DFT results

HSE06 gives CeRu4Sb12 [Im-3] a net spin moment of 0.02 μB per atom. PBE+D3 predicts that rock-salt CeN has a net spin moment of 0.10 μB per atom. Measurements on Fe2CoGa (L2_1, Fm-3m) find a saturation moment per atom of 1.27 μB. PBE predicts that inverse Heusler Fe2CoGa has a net spin moment of 1.33 μB per atom. optB86b-vdW gives CuCrO2 [R-3m, rhombohedral] (remark: in its own antiferromagnetic order) a net spin moment of 0.00 μB per atom. revPBE+D3 predicts that Mn5Si3O12 garnet (remark: D3 may have made this false; in its own antiferromagnetic order) has a net spin moment of 0.00 μB per atom. vdW-DF2 gives YGa [Cmcm] a net spin moment of 0.00 μB per atom. SCAN gives CrF2 [P21/c, monoclinic] (remark: in its own antiferromagnetic order) a net spin moment of 0.00 μB per atom. Experiment gives Mn3O4 (I41/amd) a saturation moment per atom of 0.264 μB (body-centred tetragonal, 0 K). BEEF-vdW gives tetragonal spinel Mn3O4 (remark: in its own antiferromagnetic order) a net spin moment of 0.00 μB per atom. AM05 predicts that Gd5Si3 [P63/mcm] has a net spin moment of 4.62 μB per atom. r²SCAN0 predicts that GdIn3 [Pm-3m, cubic] (remark: in its own antiferromagnetic order) has a net spin moment of 0.00 μB per atom. BEEF-vdW predicts that chalcocyanite (CuSO4) (remark: in its own antiferromagnetic order) has a net spin moment of 0.00 μB per atom. PBE gives filled skutterudite CeRu4P12 a net spin moment of 0.00 μB per atom.